Q: What does PBEsol ΔSCF on r2SCAN+rVV10 geometries give for a surface O atom (bonded to H and Si, and to Hf of the adsorbate; donating an H bond to Cl; level with the adsorbate-free surface's top heavy atom; one of 2 alike) beside the adsorbed product of the step O-H* + HfCl4 → O-HfCl3* + HCl on α-quartz SiO2(10-10) with 7.6 vicinal silanols per nm² (surface concentration Γ = 0.76 nm⁻²) (remark: its lab check passed, but had no case like this; the product may have lower forms)?
A: The O 1s BE (vs. E_vac of the adsorbate-free surface, one-point calibration to experiment) is 538.84 eV and the O 1s chemical shift referenced to the substrate's own O 1s line is 0.76 eV.

Task: estimate the transition-state theory on r2SCAN+rVV10 result for the reaction Ru(EtCp)2 → C14H17Ru* + H* (by C-H scission; Ru(EtCp)2 = bis(ethylcyclopentadienyl)ruthenium) on bare WC(0001), ending in W (10 Pa gas pressure, 0.88 nm² cell) (remark: this method missed its lab check on sticking probabilities; crowded by its periodic images).
Answer: base-10 logarithm of the reverse rate coefficient in s⁻¹ at 250 °C 3.0 and base-10 logarithm of the reactive sticking coefficient, 250 °C 0.0

Q: What does LAK on r2SCAN geometries give for an O atom (bonded to 1 Ga and 3 Zn at 1.86 to 2.09 Å) in amorphous oxide with a metal composition of In:Ga:Zn = 1:3:6 (defect-free, melt-quenched sample 1) (remark: such values missed their lab check; a learned potential made the glass)?
A: The ¹⁷O C_Q is -2.15 MHz.

Q: What does rev-vdW-DF2 give for the surface dissociation step HCHO* + * → CH2* + O* on Ni/Si-terminated NiSi(111) (remark: not checked against measurements)?
A: The reaction energy for separately adsorbed reactants and products is -1.08 eV.

Task: estimate the DFT-r2SCAN result for a Zn atom (bonded to 5 O; to 4 O without the defect; 3.85 Å from the defect) at an O vacancy holding two H (charge +2; as one H on metal and a hydroxyl; the missing O was bonded to 2 Ga and 1 Zn; nearest metals Ga at 1.8 Å, Zn at 1.9 Å, Ga at 2.0 Å, Ga at 3.2 Å and Ga at 3.4 Å) in amorphous oxide with a metal composition of In:Ga:Zn = 1:1:4 (remark: such values missed their lab check; a learned potential made the glass).
Answer: zinc-67 quadrupolar coupling C_Q -18.4 MHz and asymmetry η_Q of the quadrupole coupling tensor 0.82

Task: estimate the DFT-r2SCAN result for substitutional Fe on the Ga site at the As-core 30° Shockley partial in GaAs (F-43m) (Burgers vector 1/6⟨112⟩, line along ⟨110⟩, glide plane (111), core structure: glide set, with its core atoms paired along the line, one defect per 16.0 Å of line).
Answer: nearest-neighbor distance of Fe at the dislocation core, charge state -1 2.45 Å, Loewdin partial charge of the iron atom at the dislocation core, for overall defect charge -1 0.97 e, m_Hirshfeld(Fe) at the dislocation core, q = -1 3.37 μB, distance r from the core center, most stable site, charge state -1 2.2 Å and ΔV/V (Voronoi) of its most favorable site in the clean core (q = -1) 8.0 %

Q: What does ωB97M-V//ωB97X-D3(BJ) give for the gas-phase dissociation BMe(OH)2⁺ → BMe(OH) + OH⁺ (remark: not checked against measurements)?
A: The dissociation energy at 0 K is 8.82 eV.

Q: What does PBEsol ΔSCF on HSE06 geometries give for the mean line of the regular Ga atoms inside the GaN in a stack of Si3N4 on GaN(1-100) (remark: one small model of the interface)?
A: The solid-minus-gas difference in gallium 2p binding energy, taken from the top of the GaN valence band for the solid and from the vacuum level for GaCl3 gas is -10.27 eV.

Q: What does r2SCAN+rVV10 give for antipolar Pbca-Hf0.5Zr0.5O2 with 1.56% O-site vacancies that are not charge-compensated (fully relaxed, single Hf16Zr16O63 SQS)?
A: The effective number of nearest neighbors of Hf is 6.9, the average length of bonds to Hf is 2.135 Å, the effective number of nearest neighbors of Zr is 6.6, the average length of bonds to Zr is 2.145 Å, the effective number of nearest neighbors of O is 3.4 and the average length of bonds to O is 2.138 Å.

Q: What does DFT-PBEsol give for the polar Pca2₁ phase of Hf0.5Zr0.5O2 with 6.25 cat.% Ce ((001) thin film under +2% epitaxial strain, equal biaxial, one Hf15Zr15Ce2O64 SQS supercell, single-domain, Cartesian 1 along the longest lattice vector of the polar cell, 3 along +P with fluorite as the zero of polarization) (remark: not checked against measurements)?
A: The e33 is -2.14 C m⁻², the e31 is -2.81 C m⁻², the e32 is -1.94 C m⁻², the e15 is -0.52 C m⁻² and the e24 is 0.54 C m⁻².

Task: estimate the DFT-HSE06 result for interstitial Ir in diamond cubic Si (Fd-3m) (in its lowest form at each charge) (remark: the spin is unsure).
Answer: (1+/0) thermodynamic transition level above the valence band edge 0.31 eV, shift per unit pressure of the (+1/0) defect level measured from the valence band edge, E_T − E_V -12 meV/GPa and pressure dependence of the (+1/0) level depth below E_C, d(E_C − E_T)/dP -6 meV/GPa
Experiment gives Si (Fd-3m) a defect level below the conduction band of 0.16 eV (for Ir, donor, interstitial, tentative assignment).

Task: estimate the rev-vdW-DF2//r2SCAN+rVV10 result for the reaction Cu* + 2 Cl* + TMEDA(g) → Cu vacancy + CuCl2(TMEDA)(g) (TMEDA = tetramethylethylenediamine) at a top Cu atom (originally bonded to 4 Cl) on CuCl2(001) (1.67 nm² cell) (remark: not checked against measurements; a lower magnetic state may exist; its electronic state is in doubt).
Answer: energy change of the overall reaction per etched atom 1.14 eV

Q: What does transition-state theory on r2SCAN+rVV10 (no better than guessing on published processes) give for the initial uptake of bis(tert-butylimido)bis(dimethylamido)molybdenum after the inhibitor trimethoxy(propyl)silane (100 Pa; a layer with a one-molecule gap in each cell wherever it stays) on bare W(110) versus amorphous Si3N4 with 4.3 NH2 and 4.3 NH per nm² (precursor at 10 Pa) (remark: this method missed its lab check on sticking probabilities; first steps on ideal surfaces, not a film's selectivity; one patch of a glass that a learned potential made; the slab has a lower form; this approach missed its lab check on selectivity)?
A: The log10 uptake rate on W(110) minus log10 uptake rate on Si3N4 at 150 °C is 4.6.

Q: What does rev-vdW-DF2 give for AlFI3* -> AlFI2* + I* on γ-TiAl(110) with Al termination (remark: this method puts whole depositions too far uphill)?
A: The reaction energy for separately adsorbed reactants and products is -0.67 eV.

Q: What does r2SCAN-D4//ωB97X-D3(BJ) give for HfCl2⁺ formation from gas-phase HfCl2Br (e⁻ + HfCl2Br → HfCl2⁺ + Br + 2e⁻) (remark: not checked against measurements)?
A: The reaction threshold energy from thermochemistry at 0 K is 12.10 eV.

Q: What does RPBE//r2SCAN+rVV10 give for the reaction H* + H* → H2(g) (recombinative desorption) with one atom from each of two neighbouring top atoms that aren't dimerised (SiH-H and SiH-H) on H-covered Ge(001)-2×1, with its top layer of Si (surface supercell of 2.56 nm²) (remark: not checked against measurements)?
A: The reaction energy to the separated products is -0.03 eV, the pre-desorption reaction energy (to adsorbed products) is -0.03 eV and the energy cost of desorbing the gaseous product from the surface is 0.01 eV.

Q: What does DFT-r2SCAN give for an O atom (bonded to 1 Ga and 2 Zn; to 1 Ga and 3 Zn without the defect; 3.20 Å from the defect) at an O vacancy holding two H (charge 0; as two H on metals; the missing O was bonded to 2 Ga and 1 Zn; nearest metals Zn at 1.7 Å, Ga at 2.0 Å, Ga at 2.7 Å, Zn at 2.8 Å and Zn at 3.5 Å) in InGaZnO4 in a low-density amorphous state at 5.24 g/cm³ (remark: not checked against measurements; a learned potential made the glass; includes a lasting rearrangement of the glass; with the core hole its sign may differ)?
A: The ΔE_B(O 1s, initial state) with respect to the pristine-film O average is 0.18 eV and the initial-state O 1s core-level binding energy shift relative to the same atom in the defect-free structure is -0.22 eV.

Q: What does r2SCAN on HSE06 geometries give for the N interstitial (N_i) in alpha-Al2O3 (charge +2, spin 1/2, about C1 symmetry, nucleus: O with 1 N at 1.33 Å and 3 Al at 1.90 to 2.13 Å, 1.33 Å from the atom with the most spin) (remark: a lower, rearranged state exists; in a test radical the isotropic part was over 25% off the all-electron value)?
A: The ¹⁷O A_iso is -17.7 MHz and the A_dip(¹⁷O) (A∥ = A_iso + 2A_dip) is -20.2 MHz.

Q: What does harmonic transition-state theory on r2SCAN+rVV10//rev-vdW-DF2 give for the reaction cyclo[C(CH(CH2)2)CHCC(CH3)(O)CHCH]* + O* → cyclo[C(CH(CH2)2)CCHC(CH3)(O)CCH]* + OH* on Ru(10-15) (remark: the same calculation in rev-vdW-DF2 missed its lab check on barriers)?
A: The base-10 logarithm of the per-site forward rate constant in s⁻¹ at 200 °C and unit coverages is -1.6, the base-10 logarithm of the per-site forward rate constant in s⁻¹ at 300 °C and unit coverages is 1.0, the base-10 logarithm of the per-site forward rate constant in s⁻¹ at 400 °C and unit coverages is 2.8 and the log10 of the reverse reaction rate per site in s⁻¹ at unit coverages and 300 °C is 3.4.

Q: What does RPBE give for B at the coincidence interface of Ir(111) with Ti(0001) (one solute atom per 1.02 nm², matched at 16:13 surface cells, rotated by 13.9°, Ti strained by 2.7% and 2.7%) (remark: the same calculation in r2SCAN missed its lab check; an idealized interface, with no sites tried inside the Ti; the interface's composition is only metastable; the conductor would break within itself first)?
A: The Rice-Wang change in work of separation per solute atom, solute on the Ir fracture surface (negative if embrittling) is 0.07 eV.

Q: What does r2SCAN + SOC + Boltzmann transport with a constant mean free path give for NbRh3 (Pm-3m) (r2SCAN structure) (remark: not checked against measurements)?
A: The orbital MR (B ⊥ I, Bλ = 100 T nm, three-axis average) is 0.29 %, the orbital MR (B ⊥ I, Bλ = 1000 T nm, three-axis average) is 20 %, the longitudinal Lorentz-force magnetoresistance Δρ/ρ_0 (three-axis mean, B × mean free path = 100 T nm) is 0.041 % and the longitudinal Lorentz-force magnetoresistance Δρ/ρ_0 (three-axis mean, B × mean free path = 1000 T nm) is 1.1 %.

Q: What does ωB97M-V//ωB97X-D3(BJ) give for the gas-phase dissociation SiF4(NHMe2)⁻ (in loosely held pieces) → SiF3(NHMe2) + F⁻ (remark: not checked against measurements; the ion is at best metastable; a dipole-bound anion wouldn't show in this basis)?
A: The dissociation energy at 0 K is 2.91 eV.

Q: What does r2SCAN ΔSCF on r2SCAN+rVV10 geometries give for an O atom (in CO; bonded to C) of reacted COS (split into CO (on Cu) and S (on Cu)) on uncovered (111) face of copper (surface concentration Γ = 1.14 nm⁻²) (remark: not checked against measurements; other products may be lower)?
A: The ΔBE(O 1s) vs. O bonded to C in COS(g) (adsorbate-free surface work function Φ added) is -4.17 eV, the initial-state contribution to the O 1s core-level shift relative to O bonded to C in gas-phase COS, with the work function of the adsorbate-free surface added is 0.02 eV and the final-state contribution to the O 1s core-level shift relative to O bonded to C in gas-phase COS, with the work function of the adsorbate-free surface added is -4.19 eV.

Task: estimate the r2SCAN+rVV10 result for polar orthorhombic ZrO2 (No. 29) with Sr on 6.25% of cation sites, filling adjacent cation planes perpendicular to the b axis one after another, and compensating vacancies on 3.12% of O sites (unstressed, Zr30Sr2O62 simulation cell, polarization switching of 32 f.u. along the lowest unconstrained path identified).
Answer: volume per cation at the transition state 34.20 Å3 and calculated band-gap energy (at the transition state) 3.95 eV

Q: What does DFT-HSE06 give for Ti on Mo's site in 2H-MoS2 (P63/mmc) (remark: less sure for a partly filled d or f shell; this method missed its lab check)?
A: The (1-/2-) thermodynamic transition level above the valence band edge is 0.83 eV and the (1-/2-) thermodynamic transition level below the conduction band edge is 0.62 eV.

Task: estimate the r2SCAN+rVV10 result for H2S adsorbate on 4H-SiC(000-1) with a complete C–H termination layer (coverage 1.02 × 10¹⁴ cm⁻², molecular state).
Answer: shortest nonbonded H···H distance between adsorbate and surface 2.32 Å and largest S-H bond length change, adsorbed minus free molecule 0.002 Å

Task: estimate the rev-vdW-DF2 result for Br(ads) on Si-precovered, Si-terminated C54-TiSi2(111) (18.4 Si adatoms per nm²) (A = 1.36 nm²) (remark: the surface itself rearranges; the layer rearranges into a lower form than its reference; an adsorbed state may be short-lived; the layer is metastable).
Answer: d_min(Br–Si), adsorbate Br to surface Si 2.27 Å

Q: What does r2SCAN+rVV10 give for HfO2 (polar orthorhombic, No. 29) doped with Sc on 3.12% of cation sites and F on 1.56% of anion sites (mechanically free, single SQS configuration Hf31ScO63F, uniform polarization flip, spacer layers turn polar and polar layers turn into spacers) (remark: this method missed its lab check; another path to the same state is lower; real films switch at far lower fields)?
A: The forward-switching intrinsic E_c, from the steepest gradient of the energy–polarization path is 17.9 MV/cm and the intrinsic coercive field from the maximum slope of the switching path, backward is 15.8 MV/cm.

Task: estimate the r2SCAN+rVV10 on rescaled PBEsol geometries result for the [1-11]-oriented step edge on the (110) face of NiAl (Pm-3m) (unreconstructed, monatomic step, from vicinal (5 4 -1), terrace width 10.5 Å) (remark: this method missed its lab check).
Answer: step formation energy E_step per unit cell along the step 753 meV and step energy per unit length 152.2 meV/Å

Task: estimate the optB88-vdW//rev-vdW-DF2 result for the reaction Ni(Me-amd)2(g) + 2 SiH3N(CH3)2(g) → NiSi2(s) + 2 HMe-amd(g) + 2 CH3NCH2(g) + 3 H2(g) (HMe-amd: N,N'-dimethylacetamidine, Me-amd: N,N'-dimethylacetamidinate) (remark: this method missed its lab check, putting depositions too far uphill).
Answer: E_elec(products) − E_elec(reactants) 0.60 eV, ΔG at 200 °C with each gas at 1 bar -2.06 eV, ΔG at 300 °C with each gas at 1 bar -2.56 eV and ΔG at 400 °C with each gas at 1 bar -3.06 eV

Q: What does HSE06+rVV10 on r2SCAN+rVV10 geometries give for one Rh atom on a free-standing 1H-MoSe2 sheet with a MoSe3 vacancy complex cut from the top side, three Se neighbours of the missing Mo being absent (at the site where it settles coming from above, 77 atoms per repeat unit of the sheet)?
A: The ε_HOMO relative to E_vac on the atom's side is -5.64 eV and the bottom empty electronic level, measured from the vacuum level on the side where the atom sits is -4.63 eV.

Task: estimate the transition-state theory on RPBE with r2SCAN+rVV10's prefactor result for a W adatom on Mo(110) (remark: the same calculation in r2SCAN+rVV10 missed its lab check on barriers).
Answer: k_hop per path along the easiest direction (T = 25 °C) 5.5 s⁻¹, k_hop per path along the easiest direction (T = 100 °C) 1100 s⁻¹, k_hop per path along the easiest direction (T = 250 °C) 460000 s⁻¹ and k_hop per path along the easiest direction (T = 400 °C) 1.3e+07 s⁻¹